r2SCAN+rVV10//rev-vdW-DF2 gives Ru(CH2CHCHCH)(CO)3* on Ru(0001) (remark: the same calculation in rev-vdW-DF2 missed its lab check) a ΔE_f [Ru(s), CH4(g), H2O(g), H2(g) reference] of 7.02 eV.